Cu2NiSiO5 (C2/m)
functional: r²SCAN+U
net spin moment: 0.00 μB per atom

arsenopyrite-type RuSbS, hydrogen interstitial (H_i)
functional: r²SCAN with HSE06 band edges
ZPL energy for hole capture by the 0 charge state: 1.23 eV
reorganization energy for hole capture by the q = 0 defect: 0.24 eV
mean phonon energy ħω for hole capture at q = 0: 46 meV
lower limit on the Huang–Rhys factor for hole capture by a center of charge 0: 5.2
classical barrier ΔE_b for non-radiative hole capture in the 0 charge state: 1.04 eV
luminescence band maximum for radiative capture of a hole by the defect with charge 0: 0.99 eV

MnCo3Al2(10-11) (P-3m1), top layer half a layer of Mn2Al, then 3 Co
functional: r2SCAN
electron work function: 4.13 eV

θ-aluminum oxide, defect pair of a vacant aluminum site and substitutional hafnium on the aluminum site (VAl–HfAl)
functional: HSE06
remark: another spin is within 0.1 eV
total magnetic moment in charge state +1: 3 μ_B
total magnetic moment in charge state 0: 2 μ_B

Se2S (C2), interstitial H
functional: HSE06
charge-state transition level (1+/0) referenced to the VBM: 0.66 eV
charge-state transition level (1+/0) under the CBM: 1.39 eV
charge-state transition level (0/1−) referenced to the VBM: 1.24 eV
charge-state transition level (0/1−) under the CBM: 0.81 eV

GeAsSe (Pnna), substitutional phosphorus on the selenium site (PSe), in the growth limit that most favours this defect
functional: r²SCAN+rVV10 with HSE06 band edges
E_form (E_F at midgap): 0.99 eV

β-HfNBr (R-3m)
functional: r²SCAN+rVV10
theoretical E_g^dir (with SOC): 2.72 eV

HfTeS (Aem2)
functional: r²SCAN+rVV10
vacuum level shift ΔE_vac across the layer: 0.03 eV
layer thickness z_max − z_min from atomic coordinates: 3.15 Å
interlayer spacing in the crystal: 6.51 Å
shortest interlayer contact: 3.68 Å

AgTa2Se2S4 (C2/m)
functional: r²SCAN+rVV10
theoretical monolayer bandgap E_g: 0.00 eV

C10H14Cl4CoN4 (C2/c), neutral C vacancy, site 8f at 0.01 0.33 0.39, C-rich
functional: r²SCAN+rVV10
energy of formation: 0.25 eV

lanthanum fluoride selenide (P63/mmc), substitutional chlorine on the selenium site (ClSe)
functional: HSE06
charge-state transition level (1+/0) referenced to the VBM: 2.61 eV
charge-state transition level (1+/0) under the CBM: 0.02 eV

barium monoxide(0001) (P63/mmc), top layer BaO, then BaO
functional: r²SCAN+rVV10
displacement of surface barium atoms away from the middle of the slab: -0.02 Å
displacement of surface oxygen atoms away from the middle of the slab: -0.17 Å

Cu2HgSnS4 (I-42m), Cu vacancy, in the growth that favours it most
functional: r²SCAN with HSE06 band edges
E_f(q = 0, E_F = E_VBM): 0.86 eV
E_f(q = -1, E_F = E_VBM): 0.90 eV

C12H8Cl2CoN4S2(100) (P-1), top layer half a layer of H, then CH (out of C2HS), Cl, half a layer of C, CS, H, C, N, HN, C, C, Co, C, C, HN, N, C, H, H, CS, Cl, 2 C, Cl, H, C, C2HS, 2 C, N, 2 H and CHN, from the bulk band edges
functional: HSE06
ionization potential: 5.77 eV

NaDySe2 (R-3m)
functional: r²SCAN+rVV10 with HSE06 band edges
p-type doping limit above the VBM: 0.21 eV
depth of the n-type pinning level below E_C: -0.49 eV

ordered Hf0.5Zr0.5O2 (Pc), defect pair of substitutional tantalum on the hafnium site and substitutional aluminum on the hafnium site (TaHf–AlHf), alloy with ordered site occupancy
functional: PBE0
remark: some electrons of Al_Hf–Ta_Hf(-4) may be the host's own; Al_Hf–Ta_Hf(-4) may not be converged; some electrons of Al_Hf–Ta_Hf(-5) may be the host's own; Al_Hf–Ta_Hf(-5) may not be converged
charge-state transition level (4−/5−) referenced to the VBM: 5.82 eV

Ta3N5 (Cmcm), N vacancy, site 8f at 0 0.05 0.12, in equilibrium with the phases into which the crystal would decompose
functional: r²SCAN with HSE06 band edges
remark: further charges may be stable
E_f(q = +3, E_F = E_VBM): -3.36 eV
E_f(q = +2, E_F = E_VBM): -1.53 eV
E_f(q = +1, E_F = E_VBM): 0.29 eV

GaAl3P4 (P-43m), P on Al's site, in the growth that favours it most
functional: r²SCAN with HSE06 band edges
E_form (E_F at midgap): 1.56 eV

In6MoO12 (R-3), substitutional manganese on the indium site (MnIn)
functional: r²SCAN with HSE06 band edges
remark: further charges may be stable
ZPL energy for hole capture by the 0 charge state: 2.15 eV
reorganization energy for hole capture by the q = 0 defect: 1.11 eV
mean phonon energy ħω for hole capture at q = 0: 50 meV
lower limit on the Huang–Rhys factor for hole capture by a center of charge 0: 22.3
classical barrier ΔE_b for non-radiative hole capture in the 0 charge state: 0.25 eV
luminescence band maximum for radiative capture of a hole by the defect with charge 0: 1.04 eV

C8H40N4O16P4(010) (P21/c), top layer H, then H, CH (out of CH3), O (out of PO), H (out of H2N), O, HN (out of H2N), P (out of PO), 2 H (out of CH3), CHO and O
functional: r²SCAN+rVV10
E_SS − E_V (filled surface states): 0.16 eV
direction-averaged surface stress (tensile positive): 0.1 N/m

wurtzite beryllia (P63mc), substitutional boron on the beryllium site (BBe)
functional: r2SCAN
remark: B_Be(-4) can rearrange into a lower defect; B_Be(-4) may not be converged
charge-state transition level (3−/4−) referenced to the VBM: 7.85 eV

Er2MgSe4 (Fd-3m), magnesium self-interstitial (Mg_i)
functional: r²SCAN+rVV10 with HSE06 band edges
remark: further charges may be stable; 4f levels left out
charge-state transition level (2+/1+) referenced to the VBM: 2.04 eV
charge-state transition level (2+/1+) under the CBM: 0.14 eV
charge-state transition level (1+/0) referenced to the VBM: 2.15 eV
charge-state transition level (1+/0) under the CBM: 0.03 eV

titanium trisulfide(10-1) (P21/m), top layer half a layer of S, then Ti, half a layer of S and S, from the bulk band edges
functional: HSE06
electron affinity (EA): 4.53 eV

monoclinic ZrO2 (P21/c), Ge on Zr's site next to interstitial F
functional: PBE0
remark: Ge_Zr–F_i(+2) can rearrange into a lower defect; Ge_Zr–F_i can rearrange into a lower defect; the host may rearrange around Ge_Zr–F_i(+2)
charge-state transition level (2+/0) referenced to the VBM: 0.71 eV